First-principles data

* rock-salt GaN co-doped with 25 at.% Ca and 25 at.% Ge (cation basis), relaxed lattice parameters and positions (zero stress), one Ga₂₄Ca₁₂Ge₁₂N₄₈ SQS, no configurational averaging: r2SCAN+rVV10 mean Ga charge state from Bader partitioning, positive for electron loss 1.62 e, mean Ge charge state from Bader partitioning, positive for electron loss 2.00 e, mean Ca charge state from Bader partitioning, positive for electron loss 1.46 e, mean N charge state from Bader partitioning, positive for electron loss -1.67 e
* Ga+V co-substituted ZrO₂ with the tetragonal P42/nmc structure (cation-site fractions: 3.12% Ga, 3.12% V), relaxed lattice parameters and positions (zero stress), one Zr₃₀GaVO₆₄ SQS, no configurational averaging: r2SCAN+rVV10 mean Ga charge state from Bader partitioning, positive for electron loss 1.99 e, mean Zr charge state from Bader partitioning, positive for electron loss 2.70 e, mean V charge state from Bader partitioning, positive for electron loss 2.32 e, mean O charge state from Bader partitioning, positive for electron loss -1.33 e
* layered hexagonal (held flat) GaN with Ca on 25% of the cation sites and Nb on 12.5% of the cation sites, stress-free, one quasi-random Ga30Ca12Nb6N48 cell: r2SCAN+rVV10 mean Ga charge state from Bader partitioning, positive for electron loss 1.63 e, mean Nb charge state from Bader partitioning, positive for electron loss 2.35 e, mean Ca charge state from Bader partitioning, positive for electron loss 1.43 e, mean N charge state from Bader partitioning, positive for electron loss -1.67 e
* gallium-doped Hf₀.₅Zr₀.₅O₂ in the polar Pca2_1 phase, Ga on 12.5% of cation sites with compensating V_O on 3.12% of O sites, on a (001) polar-phase template at -2% epitaxial strain, in its own energetically favored orientation, one Hf₁₄Zr₁₄Ga₄O₆₂ quasirandom configuration: r2SCAN+rVV10 mean Ga charge state from Bader partitioning, positive for electron loss 2.00 e, mean Hf charge state from Bader partitioning, positive for electron loss 2.72 e, mean Zr charge state from Bader partitioning, positive for electron loss 2.68 e, mean O charge state from Bader partitioning, positive for electron loss -1.35 e
* zincblende GaN with 25% Nd cation substitution, relaxed lattice parameters and positions (zero stress), one Ga₃₆Nd₁₂N₄₈ SQS, no configurational averaging: r2SCAN+rVV10 mean Ga charge state from Bader partitioning, positive for electron loss 1.60 e, mean Nd charge state from Bader partitioning, positive for electron loss 1.85 e, mean N charge state from Bader partitioning, positive for electron loss -1.66 e
* amorphous Ga-Sn-Zn-O (Ga:Sn:Zn = 1:2:4): DFT (r2SCAN) (remark: a learned potential made the glass; not checked against measurements) mean Bader partial charge of gallium 1.95 e, mean Bader partial charge of tin 2.53 e, mean Bader partial charge of zinc 1.32 e, mean Bader partial charge of oxygen -1.29 e
* layered hexagonal (held flat) GaN with Mg on 16.7% of the cation sites and Hf on 16.7% of the cation sites, clamped to the wurtzite phase's (0001) plane at 0% biaxial strain, one quasi-random Ga32Mg8Hf8N48 cell: r2SCAN+rVV10 mean Ga charge state from Bader partitioning, positive for electron loss 1.68 e, mean Mg charge state from Bader partitioning, positive for electron loss 1.70 e, mean Hf charge state from Bader partitioning, positive for electron loss 2.34 e, mean N charge state from Bader partitioning, positive for electron loss -1.79 e